Simulation summary

With PW91, we obtain for fcc Ag a density of states within about 0.4 eV of the Fermi level of 0.290 states/eV per atom. With r2SCAN meta-GGA, we obtain for AuCu$_{2}$Sn$_{3}$ (Cm) a density of states within about 0.4 eV of the Fermi level of 0.344 states/eV per atom. With revTPSS, we obtain for TaSi$_{4}$C$_{5}$ (P3m1) a density of states within about 0.4 eV of the Fermi level of 0.214 states/eV per atom. With GGA-PBEsol, we obtain for germanium at the aluminum position (Ge$_\text{Al}$) (next to 8 Al, 1 Nb and 3 Ta) in TaNbAl$_{6}$ (C2/m) (1 in every 18 substituted) a density of states within about 0.4 eV of the Fermi level of 0.208 states/eV per atom. With r2SCAN+rVV10, we obtain for ThRh$_{2}$Si$_{2}$ (I4/mmm) a density of states within about 0.4 eV of the Fermi level of 0.485 states/eV per atom. Calculations on a neutral niobium-on-germanium antisite defect (Nb$_\text{Ge}$) in NbGe$_{2}$ (P3$_{2}$12) (periodic cell with 27 atoms) with MS2 yield a density of states within about 0.4 eV of the Fermi level of 0.376 states/eV per atom. Calculations on a 2D sheet of WVZr2S8 with GGA-PBEsol (remark: not the ground state) yield a density of states within about 0.4 eV of the Fermi level of 0.517 states/eV per atom, a spin polarisation near the Fermi level of 27.40 %, a mean in-plane Young's modulus of the sheet of 76.49 N/m and an energy of mixing from ZrVS4 and ZrWS4 as such sheets of -4.808 meV/atom. Calculations on a neutral nitrogen monovacancy (V$_\text{N}$) (site 2 of 2) in delta-MoN (P6$_{3}$mc) (periodic cell with 32 atoms) with DFT-LDA yield a density of states within about 0.4 eV of the Fermi level of 0.413 states/eV per atom. Calculations on lead at the indium position (Pb$_\text{In}$) (site 3 of 4) in In$_{4}$GaSb$_{5}$ (Cm) (1 in every 12 substituted) with RPBE (remark: doubtful) yield a density of states within about 0.4 eV of the Fermi level of 0.110 states/eV per atom. Calculations on HfScW$_{2}$VMo (Cm) with optB88-vdW yield a density of states within about 0.4 eV of the Fermi level of 1.171 states/eV per atom and an energy of mixing from HfScW2Mo2 and HfScW2V2 in the Imm2 structure of -18.43 meV/atom. Calculations on InGa$_{2}$As$_{2}$Sb (P3m1) with DFT-LDA yield a density of states within about 0.4 eV of the Fermi level of 0.044 states/eV per atom. With GGA-PBEsol, we obtain for Si$_{7}$Ge$_{3}$CSn$_{3}$ (Cm) a density of states within about 0.4 eV of the Fermi level of 0.067 states/eV per atom. Calculations on zinc at the aluminum position (Zn$_\text{Al}$) in V$_{2}$AlC MAX phase (P6$_{3}$/mmc) (Zn doping level: 25%) with GGA-PBEsol yield a density of states within about 0.4 eV of the Fermi level of 0.559 states/eV per atom. With LAK, we obtain for TaMoN (P4/nmm) a density of states within about 0.4 eV of the Fermi level of 0.250 states/eV per atom. Calculations on neutral interstitial hydrogen (H$_\text{i}$) in W$_{7}$Mo (C2/m) (periodic cell with 32 atoms) with GGA-PBEsol yield a density of states within about 0.4 eV of the Fermi level of 0.502 states/eV per atom. With GGA-PBEsol, we obtain for oxygen at the nitrogen position (O$_\text{N}$) (site 1 of 2) in tetragonal Nb$_{4}$N$_{3}$ (O doping level: 16.7%) a density of states within about 0.4 eV of the Fermi level of 0.373 states/eV per atom. Calculations on a neutral Si vacancy (site 2 of 2) in V6Ni16Si7 (Fm-3m) (29-atom cell) with GGA-PBE yield a density of states within about 0.4 eV of the Fermi level of 0.949 states/eV per atom, a spin polarisation near the Fermi level of 21.14 %, a net spin moment of the cell of 6.295 μB and a largest spin moment on one atom of 0.762 μB. Calculations on lead at the aluminum position (Pb$_\text{Al}$) in Mo$_{3}$AlC$_{2}$ MAX phase (Pb doping level: 12.5%) with r2SCAN meta-GGA (remark: doubtful: the cells may differ in a second way, such as a distortion that only some of them made, so their differences needn't come from the stated change) yield a density of states within about 0.4 eV of the Fermi level of 0.575 states/eV per atom. Calculations on Hg2STe (R3m) with LAK yield a density of states within about 0.4 eV of the Fermi level of 0.083 states/eV per atom. Calculations on oxygen at the phosphorus position (O$_\text{P}$) in Y$_{2}$PCl$_{3}$ (P4/mmm) (1 in every 4 substituted) with GGA-PBEsol yield a density of states within about 0.4 eV of the Fermi level of 0.133 states/eV per atom. With r2SCAN meta-GGA, we obtain for Ni substituting for Ag in AgIn3 (P63/mmc) (1 in 6) a density of states within about 0.4 eV of the Fermi level of 0.408 states/eV per atom. Calculations on silver at the lithium position (Ag$_\text{Li}$) (13-fold site) in Li$_{2}$Si (R$\bar{3}$m) (Ag doping level: 25%) with LAK yield a density of states within about 0.4 eV of the Fermi level of 0.185 states/eV per atom. Calculations on LuTe$_{2}$ (P4/nmm) with r2SCAN meta-GGA (remark: doubtful) yield a density of states within about 0.4 eV of the Fermi level of 0.127 states/eV per atom. With DFT-LDA, we obtain for Co6NiPdSi8 (R3) a density of states within about 0.4 eV of the Fermi level of 0.353 states/eV per atom and an energy of mixing from Co3NiSi4 and Co3PdSi4 in the R3 structure of 1.188 meV/atom. With GGA-PBE, we obtain for hafnium at the tantalum position (Hf$_\text{Ta}$) in TaN (P$\bar{6}$m2) (doped with 25% hafnium and biaxially strained by -2.4% in the (0001) plane) a density of states within about 0.4 eV of the Fermi level of 0.325 states/eV per atom. Calculations on In (I4/mmm) with r2SCAN meta-GGA yield a density of states within about 0.4 eV of the Fermi level of 0.425 states/eV per atom. With rev-vdW-DF2, we obtain for a neutral Nb vacancy in NbWSe4 (P-6m2) (24-atom cell) a density of states within about 0.4 eV of the Fermi level of 0.304 states/eV per atom. Calculations on tellurium at the selenium position (Te$_\text{Se}$) (site 2 of 3) in Ge$_{5}$S$_{7}$Se$_{3}$ (P3m1) (1 in every 12 substituted) with PBE+D3(BJ) yield a density of states within about 0.4 eV of the Fermi level of 0.168 states/eV per atom. Calculations on silicon at the nitrogen position (Si$_\text{N}$) (next to 4 In and 2 Y) in YIn$_{3}$N$_{4}$ (Pm$\bar{3}$m) (1 in every 16 substituted) with GGA-PBEsol yield a density of states within about 0.4 eV of the Fermi level of 0.183 states/eV per atom. With GGA-PBEsol, we obtain for iron at the nickel position (Fe$_\text{Ni}$) in CoNi$_{2}$Si$_{6}$ (P$\bar{3}$m1) (Fe doping level: 12.5%) a density of states within about 0.4 eV of the Fermi level of 0.187 states/eV per atom. Calculations on ZrCo$_{2}$ (Fd$\bar{3}$m) with DFT-LDA yield a density of states within about 0.4 eV of the Fermi level of 1.243 states/eV per atom. Calculations on TaWS$_{3}$Te (P3m1) with optB88-vdW yield a density of states within about 0.4 eV of the Fermi level of 0.396 states/eV per atom.